First-principles data

compound & space group & theory & result \\
\hline
Zn$_{6}$Au$_{2}$Cu$_{3}$ & No. 44 & r2SCAN & ρλ along the worst axis 15.6 ×10⁻¹⁶ Ω m² \\
Ga$_{2}$Pd$_{3}$Ba$_{2}$ & No. 12 & r2SCAN & ρλ along the worst axis 44.8 ×10⁻¹⁶ Ω m² \\
BiPd$_{6}$Ba$_{2}$ & No. 12 & r2SCAN & ρλ along the worst axis 26.4 ×10⁻¹⁶ Ω m² \\
SnAl$_{3}$Ca$_{2}$ & No. 166 & r2SCAN & ρλ along the worst axis 15.6 ×10⁻¹⁶ Ω m² \\
VW & P4/nmm & r2SCAN & ρλ along the worst axis 6.23 ×10⁻¹⁶ Ω m² \\
Co$_{4}$Nb$_{5}$P$_{4}$ & No. 87 & r2SCAN & ρλ along the worst axis 28.4 ×10⁻¹⁶ Ω m²; spin polarisation of the current 0.0 % \\
Hf2Zr2O & P4/mmm & r2SCAN & ρλ along the worst axis 11.6 ×10⁻¹⁶ Ω m² \\
Sn$_{3}$Pd$_{4}$Si & No. 6 & r2SCAN & ρλ along the worst axis 19.2 ×10⁻¹⁶ Ω m² \\
CaLaZnSi3 & Fmmm & r2SCAN & ρλ along the worst axis 34.7 ×10⁻¹⁶ Ω m² \\
ScAg2In4 & P4/mmm & r2SCAN & ρλ along the worst axis 18.3 ×10⁻¹⁶ Ω m² \\
SnIn$_{2}$Ba & No. 11 & r2SCAN & ρλ along the worst axis 77.4 ×10⁻¹⁶ Ω m² \\
Zn$_{6}$PtIr & No. 25 & r2SCAN & ρλ along the worst axis 23.7 ×10⁻¹⁶ Ω m² \\